Bi$_{3}$Y$_{2}$La$_{3}$ (space group P6$_{3}$/mcm) / r2SCAN+rVV10 (remark: metallic, and in good metals electrons carry most of the heat) / ratio of bulk to shear moduli (K/G): 1.85 / longitudinal speed of sound: 3.41 km/s / transverse speed of sound: 1.91 km/s / Debye-averaged speed of sound: 2.13 km/s / T$_{Debye}$: 200 K / glass limit of κ$_{lat}$: 0.40 W/m·K
Pt$_{3}$MgLa$_{2}$Si$_{4}$ (space group P$\bar{4}$m2) / DFT-r2SCAN (remark: metallic, and in good metals electrons carry most of the heat) / ratio of bulk to shear moduli (K/G): 2.02 / longitudinal speed of sound: 4.94 km/s / transverse speed of sound: 2.70 km/s / Debye-averaged speed of sound: 3.01 km/s / T$_{Debye}$: 336 K / glass limit of κ$_{lat}$: 0.81 W/m·K
Sc$_{3}$AsS (space group Pnma) / DFT-r2SCAN (remark: metallic, and in good metals electrons carry most of the heat) / ratio of bulk to shear moduli (K/G): 1.55 / longitudinal speed of sound: 6.27 km/s / transverse speed of sound: 3.70 km/s / Debye-averaged speed of sound: 4.10 km/s / T$_{Debye}$: 456 K / glass limit of κ$_{lat}$: 1.1 W/m·K
CuSmTeS (space group Pbca) / DFT-r2SCAN / ratio of bulk to shear moduli (K/G): 2.11 / longitudinal speed of sound: 4.12 km/s / transverse speed of sound: 2.22 km/s / Debye-averaged speed of sound: 2.48 km/s / T$_{Debye}$: 261 K / glass limit of κ$_{lat}$: 0.59 W/m·K
R-Nb$_{2}$O$_{5}$ (space group C2/m) / DFT-r2SCAN / ratio of bulk to shear moduli (K/G): 2.88 / longitudinal speed of sound: 7.19 km/s / transverse speed of sound: 3.51 km/s / Debye-averaged speed of sound: 3.94 km/s / T$_{Debye}$: 486 K / glass limit of κ$_{lat}$: 1.4 W/m·K
3R-NbSe$_{2}$ / r2SCAN+rVV10 (remark: metallic, and in good metals electrons carry most of the heat) / ratio of bulk to shear moduli (K/G): 1.71 / longitudinal speed of sound: 3.62 km/s / transverse speed of sound: 2.07 km/s / Debye-averaged speed of sound: 2.30 km/s / T$_{Debye}$: 243 K / glass limit of κ$_{lat}$: 0.54 W/m·K; vs expt.: NbSe2 (P63/mmc): Debye temperature = 210 K
CaGeB$_{2}$O$_{6}$ (space group R$\bar{3}$) / DFT-r2SCAN / ratio of bulk to shear moduli (K/G): 1.90 / longitudinal speed of sound: 7.98 km/s / transverse speed of sound: 4.44 km/s / Debye-averaged speed of sound: 4.94 km/s / T$_{Debye}$: 683 K / glass limit of κ$_{lat}$: 2.0 W/m·K
V3FeAs4 (space group Pm) / DFT-r2SCAN (remark: metallic, and in good metals electrons carry most of the heat) / ratio of bulk to shear moduli (K/G): 1.48 / longitudinal speed of sound: 5.31 km/s / transverse speed of sound: 3.16 km/s / Debye-averaged speed of sound: 3.50 km/s / T$_{Debye}$: 414 K / glass limit of κ$_{lat}$: 1.0 W/m·K